DFT results

N12-SX gives GaBrCl2 (P1, No. 1) (using the InBrCl2 cell parameters) a calculated bandgap energy of 3.81 eV.

DFT-HSE06 gives ZnGeS2 (P3m1, No. 156) a calculated minimum direct band gap of 2.174 eV.

DFT-HSE06 gives Ga3PAsSb (P3m1, No. 156) (using the In3PAsSb cell parameters) a calculated bandgap energy of 0.00 eV.

DFT-HSE06 predicts that Li2ClI (I-42d) (-3% biaxial strain in the (001) plane) has a calculated minimum direct band gap of 5.619 eV.